| Formula | Symmetry | System | Method | Remark | Result |
|---|---|---|---|---|---|
| Ga2SnGeO7 | P-1 | - | hybrid DFT (HSE06) | - | calculated electronic band gap 3.83 eV |
| La2ThSi6CN10 | Cmm2 | - | DFT (r2SCAN) | - | modulus of rigidity 97 GPa; Young's modulus E 241 GPa |
| Mg3Al4N6 | P-3m1 | (0001) surface | DFT (r2SCAN) | - | ionization potential 2.56 eV |
| Be2InGa3Sn2As8 | P-4 | - | DFT (r2SCAN) | - | crystallographic density Dx 5.27 g/cc; E_compound − E_competing phases 8 meV/atom; atomisation energy per atom 3.32 eV per atom |
| CsGaTe2 | C2/c | - | DD-r²SCANH with spin-orbit coupling | - | Eg^dir − Eg (DD-r2SCANH) 0.34 eV |
| Al2HfO5 | Cmcm | temperature: 300, carriers: holes, doping: 19 | DFT (r2SCAN) | - | AMSET peak σS² along the most favorable axis divided by σS² along the least favorable axis at equal p-type doping and 300 K 3.2; peak p-type ZT at room temperature with an assumed lattice thermal conductivity 0.16; hole deformation potential 2.1 eV; electronic relative permittivity εel provided to AMSET 3.3; effective polar-optical-phonon (POP) energy 68 meV |
| (111)-oriented K2SnCl2F2 surface | Pnma | - | r²SCAN+rVV10 | - | surface energy per unit area 0.25 J/m² |
| ZnSb2 | P41212 | - | r²SCAN+rVV10 | - | volume 30.6 A^3/atom |
| Ag2Cr3Hf4Si3O24 | R32 | - | DFT (r2SCAN) | - | high-frequency dielectric constant ε∞ 3.76; lowest optic-mode frequency ω_opt,min 29 cm-1; frequency of the highest optical mode at the Γ point (LO–TO splitting included) 1115 cm-1; maximum principal refractive index n_max 1.96; largest principal value of Z*(Hf) 6.30 e |
| (001)-oriented CsAlS2 surface | C2/c | - | DFT (r2SCAN) | - | ionization potential 5.16 eV |
| CoSnTa2O8 | P-421m | - | r²SCAN+U | - | crystallographic density Dx 7.95 g/cc; E_compound − E_competing phases 20 meV/atom |
| VRhB3 | Cmcm | - | r²SCAN, from the Fermi surface | - | average plasma frequency ωp 3.77 eV |
| (010)-oriented Ga2OF4 surface | P-1 | - | DFT (r2SCAN) | - | surface energy per unit area 0.66 J/m² |
| NaGdFe2Ti4O12 | P42mc | - | r²SCAN+U | the magnetic order is undecided | total magnetic moment per atom 0.75 Bohr magnetons per atom |
| (01-18)-oriented NaYMgTeSe2 surface | R3m | - | DFT (r2SCAN) | - | surface energy per unit area 0.45 J/m² |
| L12 ZrAl3 | - | spin-orbit: if heavy | isotropic Eliashberg theory in r²SCAN | - | superconducting critical temperature Tc (isotropic Migdal–Eliashberg, r2SCAN, with any spin–orbit coupling correction) 0.5 K |
| Sm5Ir2O12 | I41/a | - | DFT (r2SCAN) | - | modulus of rigidity 64 GPa; Young's modulus E 171 GPa |
| LiLu4MgPt4Bi5 | P3m1 | - | DFT (r2SCAN) | - | bulk modulus K 79 GPa |
| Ca2Mg(CO3)3 | P212121 | - | DFT (r2SCAN) | - | bulk modulus K 62 GPa |
| V2Co2CuSb3 | P3m1 | temperature: 300 | Boltzmann equation in PET-MAD, on a structure that the potential relaxed and DFT didn't | - | off-diagonal share of the lattice thermal conductivity at room temperature in an MLIP-based BTE calculation 1.57 %; relative weight of the four-phonon channel in the scattering of phonons that carry heat, from MLIP-based Boltzmann transport at room temperature 7.7 %; phonon mean free path at 50% cumulative lattice thermal conductivity at room temperature (BTE, machine-learning potential) 47.2 nm; κ_lat (a axis, 300 K, MLIP-BTE) 6.41 W/(m K); b-axis lattice thermal conductivity at room temperature (machine-learned interatomic potential, phonon BTE) 6.41 W/(m K); κph ∥ c (300 K, BTE, ML potential) 4.13 W/(m K) |
| Cs2ZnSnTe4 | Fddd | - | hybrid DFT (HSE06) | - | calculated minimum vertical gap between the valence and conduction bands 1.81 eV; calculated band gap including spin-orbit coupling 1.59 eV |
| (210)-oriented MnTiSiO5 surface | P-1 | - | r²SCAN+U | - | surface energy per unit area 0.95 J/m² |
| Hf2TiO6 | Pbcn | - | DFT (r2SCAN) | - | high-frequency dielectric constant ε∞ 5.03; lowest Γ-point optical vibrational wavenumber 63 cm-1; frequency of the highest optical mode at the Γ point (LO–TO splitting included) 822 cm-1; mean polar phonon frequency 201 cm-1; smallest principal static dielectric constant 23.0 |
| BeSiSe3 | Cc | bands: hse06, direction: fastest, kelvin: 300, field: 100, length: 50 | ensemble Monte Carlo (on r²SCAN's valleys corrected by HSE06) | with couplings borrowed from higher states | MC-simulated electron mobility μn along the applied field 59 cm² V⁻¹ s⁻¹ |
| Ca3BeAl6O13 | R3m | - | DFT (r2SCAN) | - | crystallographic density Dx 2.70 g/cc; E_compound − E_competing phases 135 meV/atom; atomisation energy per atom 6.14 eV per atom |
| PaNb3O6 | R-3 | - | DFT (r2SCAN) | - | crystallographic density Dx 6.70 g/cc; E_compound − E_competing phases 42 meV/atom; atomisation energy per atom 7.12 eV per atom |
| RbNaAl2Te4 | P4/mcc | - | HSEsol | - | total magnetic moment per atom 0.00 Bohr magnetons per atom |
| Tc3GaAl2Si3 | Pmmn | - | HSEsol | - | volume 13.1 A^3/atom |
| ZnSc8Hf6N15 | R3m | - | DFT (r2SCAN) | - | solar absorptance αs (flat surface) 41 %; CIELAB a* − b* 64 |
| (0001)-oriented WMoSe2S2 surface | P-6m2 | - | r²SCAN+rVV10 | - | surface energy per unit area 0.18 J/m² |
| La3Cu3BiAs3 | R3c | (11-20) surface | DFT (r2SCAN) | - | surface energy per unit area 0.93 J/m² |
| BeGaNS | Pca21 | - | DFT (r2SCAN) | - | total magnetic moment per atom 0.00 Bohr magnetons per atom |